When the formation of acac* and O* from CH3C(O)2CHC(CH3)O* on the (110) surface of Mo (acac: acetylacetonate) is calculated with optB88-vdW//rev-vdW-DF2 (remark: not checked against measurements), the reaction energy (each species adsorbed separately) is -1.38 eV.

We ran rev-vdW-DF2//r2SCAN+rVV10 on the reaction Hf(NMe2)4 → Hf(NMe2)3* + NMe2* (Hf(NMe2)4 = tetrakis(dimethylamido)hafnium) at a full inhibitor layer of iodoethane (bound by EtI → C2H4* + I* + ½ H2; 2.5 per nm²) on bare Ru(0001) slab (surface cell area 1.57 nm²) (remark: not checked against measurements; the inhibitors move aside, over an unknown barrier) and found that its reaction energy (from the separated reactants to the adsorbed products) is 0.37 eV.

We ran HSE06-D3(BJ)//r2SCAN+rVV10 on the etch step (*Ge)(*Si)(*SiF)SiF + F2(g) → (*Ge)(*SiF)SiF2 + *SiF (F2 breaking the Si-Si back bond; Ge in place of one of the site's Si neighbours) on F-terminated Si(100)-(2×1) (one F per dimer atom) (cell area 1.18 nm²) (remark: not checked against measurements) and found that its reaction energy (from the separated reactants to the product) is -6.91 eV.

We ran HSE06-D3(BJ)//r2SCAN+rVV10 on the reaction Hf(NO3)4 → Hf(NO3)3* + NO3* on amorphous HfO2 with 6.7 OH per 100 Å² of surface (surface cell area 1.19 nm²) (remark: not checked against measurements; one patch of a glass that a learned potential made) and found that its reaction energy (from the separated reactants to the adsorbed products) is -2.77 eV.